{"formula": "solid Cr(C6H7N)(CO)3 (C6H7N has SMILES Nc1ccccc1)", "case": "molecular crystal, SG P-1, 2 f.u./primitive cell", "xc": "rev-vdW-DF2", "mean Cr-C bond length [Å]": 2.109, "shortest intermolecular O-H contact [Å]": 2.10, "shortest intermolecular C-C contact [Å]": 3.17, "shortest intermolecular C-H contact [Å]": 2.71, "shortest intermolecular Cr-C contact [Å]": 4.38}